slab model of the monoclinic ZrO$_{2}$ (111) surface (P21/c, free-standing, 5 cation layers), with 3 HCl taken up on each face per 49 Å² cell by r2SCAN+rVV10 (remark: not checked against measurements) -> surface excess stress parallel to the cell edge of length 7.33 Å (positive values indicate tension) 0.07 N/m, surface stress component perpendicular to the 7.33 Å axis (positive in tension) 1.12 N/m, shear surface stress abs(f$_{12}$) (axis 1 along the 7.33 Å lattice vector) 0.76 N/m